Calculated properties

Crystal  Symmetry  Theory  Result
UAu3Al4  P4/mmm  the Hubbard-I limit (on PBEsol, with multiplets scaled as the lanthanides' are)  f-ion valence in the Hubbard-I approximation 3; Hubbard-I charge-transfer energy ΔCT (filled bands → f shell) 3.7 eV
TlCrCl3  C2221  r²SCAN+U  calculated band gap 0.70 eV
Co2TcO4  Imma  r²SCAN+U  magnetization M 0.43 μB per atom
K2NaSb  P63/mmc  HSEsol  formation energy per atom -0.51 eV atom⁻¹
Mg6Ni3Ru  R32  r²SCAN  volume per atom 15.8 Å³/atom
GaAlN2  R-3m  AFQMC on the volume (against r²SCAN)  AFQMC volume correction 0.8 %
AlSiCN  P3m1  HSEsol  calculated band gap 3.40 eV
RbLiBeF4  I-4  HSE  calculated minimum direct energy gap 9.63 eV
LaCoO2  R-3m  r²SCAN+U  crystallographic density Dx 5.22 g/cm^3; energy above the convex hull of competing phases 170 meV atom⁻¹
Li2HfO3 (lithium hafnate)  C2/c  HSE  volume per atom 10.0 Å³/atom
NiGeSe  P213  GGA-PBE  crystallographic density Dx 6.98 g/cm^3; energy above the convex hull of competing phases 10 meV atom⁻¹; atomization energy per atom 3.99 eV atom⁻¹; density of states at the Fermi energy 0.19 per eV per atom
Y5Si3Te12  P2/m  HSE  calculated band gap 1.31 eV
NbOsSb  F-43m  HSE  calculated minimum direct energy gap 2.25 eV
CoH2F4(HF2)  P-1  r²SCAN+U  maximum magnetic moment on an individual atom 3.12 μ_B; μ0M 0.00 T; min(E_non-FM) − EFM -1.2 meV per magnetic atom
zeta-V4C3  -  r²SCAN  crystallographic density Dx 5.86 g/cm^3; energy above the convex hull of competing phases 58 meV atom⁻¹; atomization energy per atom 6.51 eV atom⁻¹; density of states at the Fermi energy 0.42 per eV per atom
Co7Ge  P-6m2  r²SCAN  crystallographic density Dx 9.16 g/cm^3; atomization energy per atom 4.58 eV atom⁻¹; density of states at the Fermi energy 0.856 per eV per atom
elpasolite Cs2NaLuBr6  Fm-3m  G0W0 from r²SCAN (with r²SCAN's spin-orbit coupling added)  calculated lowest direct G₀W₀ quasiparticle gap including SOC 7.12 eV; calculated offset of the smallest direct gap above the band gap in G0W0 with SOC 0.00 eV
Ti3N4  C2/m  r²SCAN  formation energy per atom -1.62 eV atom⁻¹
beta-magnesium chloride  P-3m1  r²SCAN+rVV10  magnetization M 0.00 μB per atom
SrAu2Ga2  P4/nmm  r²SCAN  K0 78 GPa
Y2ThMn4Ge4  I4/mmm  r²SCAN  crystallographic density Dx 7.12 g/cm^3; atomization energy per atom 4.53 eV atom⁻¹; density of states at the Fermi energy 0.369 per eV per atom
RhO(OH)  Pca21  r²SCAN+D4  crystallographic density Dx 6.87 g/cm^3; energy above the convex hull of competing phases 13 meV atom⁻¹
AgHg2GaTe4  P-4m2  r²SCAN  formation energy per atom -0.19 eV atom⁻¹
Ca3WO6 (tricalcium tungstate)  P21/c  r²SCAN  crystallographic density Dx 5.18 g/cm^3; energy above the convex hull of competing phases 8 meV atom⁻¹; atomization energy per atom 6.19 eV atom⁻¹
LaPdSb  P63/mmc  r²SCAN+rVV10  crystallographic density Dx 8.07 g/cm^3; energy above the convex hull of competing phases -95 meV atom⁻¹; atomization energy per atom 5.09 eV atom⁻¹; density of states at the Fermi energy 0.18 per eV per atom
beta-LiAlSiO4  P6222  r²SCAN  calculated band gap 5.35 eV
SrBi3  Pm-3m  r²SCAN+rVV10  crystallographic density Dx 9.39 g/cm^3; energy above the convex hull of competing phases 35 meV atom⁻¹; atomization energy per atom 2.91 eV atom⁻¹; density of states at the Fermi energy 0.42 per eV per atom
BaCrS2  P4/nmm  r²SCAN  maximum magnetic moment on an individual atom 3.31 μ_B; μ0M 0.00 T; unsigned degree of spin polarisation at EF 0.0 %; min(E_non-FM) − EFM -4 meV per magnetic atom
K3TaSe6  C2  PET-MAD, harmonic (on a structure that the potential relaxed and DFT didn't)  lowest Γ-point optical phonon frequency from a machine-learned potential (negative if imaginary) 27 cm⁻¹; ω_max(Γ) (MLIP, no LO-TO splitting) 298 cm⁻¹; MLIP-predicted frequency of the softest cell-doubling mode (negative for an unstable mode) -16 cm⁻¹; largest imaginary phonon frequency from a machine-learning potential (given as negative, 0 if none) -16 cm⁻¹; maximum phonon frequency (machine-learning potential) 298 cm⁻¹
FeBe3  P-4m2  r²SCAN  magnetization M 0.00 μB per atom
Re2O5F  P4/mmm  GGA-PBE  K0 208 GPa
FeScF6  R-3  r²SCAN  volume per atom 14.0 Å³/atom